Computed values

We ran r2SCAN+rVV10 on the reaction P=O + HCl → P(Cl)-OH of one molecule with one P=O bond in Si28B6P4O75 model of BPSG with three B and two P for every 14 Si (at one 1.46 Å bond picked as typical, with the attacked P bonded to 4 O, and the double bond's O to 1 P, in the product) (remark: the glass is a bond-switching model; the molecule splits at another bond first) and found that its P–O distance for the attacked P and the double-bonded O is 1.65 Å, its internuclear distance r between the attacked phosphorus and the chlorine of the attacking molecule is 2.10 Å, its d(Cl_molecule–H_transferred) is 2.58 Å and its r(O···H), double-bond O to transferred H is 0.97 Å.